Compound; Space group; System; Theory; Remark; Formation energy with the Fermi level at midgap [eV]
Mg2GeO4; Pnma; aluminum at the germanium position (Al_Ge), under the most favorable growth conditions for the defect; r2SCAN with HSE06 band edges; further charges may be stable; 1.27
Ca2SnO4; Pbam; antimony at the tin position (Sb_Sn), under the most favorable growth conditions for the defect; r2SCAN with HSE06 band edges; -; -1.02
BaSr3F8; Pm-3m; La on Ba's site, in the growth that favours it most; r2SCAN with HSE06 band edges; further charges may be stable; -2.98
Zn3BeO4; Pmn2_1; chlorine at the oxygen position (Cl_O), 4b lattice site, (x, y, z) = (0.22, 0.68, 0.6), growth limit where this defect forms most easily; r2SCAN with HSE06 band edges; further charges may be stable; 0.17
GaVO4; C2/m; vanadium antisite on the gallium site, under the most favorable growth conditions for the defect; r2SCAN with HSE06 band edges; -; -1.05
BaInGaF6; P3m1; barium antisite on the indium site (Ba_In), under the most favorable growth conditions for the defect; r2SCAN with HSE06 band edges; -; 0.63
orthorhombic Zr2WO4(PO4)2; -; tungsten antisite on the zirconium site (W_Zr), under the most favorable growth conditions for the defect; r2SCAN with HSE06 band edges; -; 0.70
MgGaF5; C222_1; gallium antisite on the magnesium site (Ga_Mg), under the most favorable growth conditions for the defect; r2SCAN with HSE06 band edges; -; -1.06